Calculated properties

wurtzite GaN (space group P63mc), Li on Ga's site next to Si on Ga's site, in its lowest form at each charge / DD-r2SCAN (remark: not checked against measurements) / V_rel (q = +1, EF = VBM): -1.8 Å^3 / relaxation volume in charge state +1 with the Fermi level at the conduction band minimum: 4.3 Å^3 / strain derivative of the defect formation energy, dE_f/dε, for biaxial tension in the (001) plane, q = +1, EF at the VBM: -22 meV/% / strain derivative of the defect formation energy for uniaxial stress along [100] (tensile strain positive), charge state +1, EF at the VBM, minimum over defect orientations: -42 meV/% / formation energy change per unit tensile strain under [100] uniaxial stress, highest value over orientations, q = +1, EF at the valence band maximum: 16 meV/%